First-principles data

antipolar orthorhombic (Pbca) Hf0.5Zr0.5O2 with Ti on 6.25% of the cation sites, clamped to the polar phase's (001) plane at 0% biaxial strain, in its own lowest orientation, one quasi-random Hf15Zr15Ti2O64 cell | HSE06 on r2SCAN+rVV10 geometries (remark: not checked against measurements) | energy of the highest filled state with respect to the polar Pca2_1 film's, with the anions as the alignment reference: -0.12 eV | conduction band minimum relative to that of the polar Pca21 film (aligned at the anions): -0.12 eV
P42/nmc tetragonal modification of HfO2, epitaxial constraint: polar phase (001), biaxial strain +1%, orientation chosen by lowest energy for this phase | HSE06 on r2SCAN+rVV10 geometries (remark: not checked against measurements) | energy of the highest filled state with respect to the polar Pca2_1 film's, with the anions as the alignment reference: -0.14 eV | conduction band minimum relative to that of the polar Pca21 film (aligned at the anions): 0.10 eV